DFT results

We ran DD-RSH-CAM on an Ir substitutional on Sb ($\mathrm{Ir_{Sb}}$) in orthorhombic Sb$_{2}$Se$_{3}$ (Wyckoff position 4c, coordinated by 6 Se at an average distance of 2.95 Å) (remark: this charge state isn't settled) and found that its nearest-neighbour distance d$_{NN}$ of Ir (neighbour: Se), charge -2 is 2.44 angstrom, its displacement of Ir from the lattice site in charge state -2 is 1.52 angstrom, its nearest-neighbour distance d$_{NN}$ of Ir (neighbour: Se), charge -4 is 2.44 angstrom and its displacement of Ir from the lattice site in charge state -4 is 0.18 angstrom.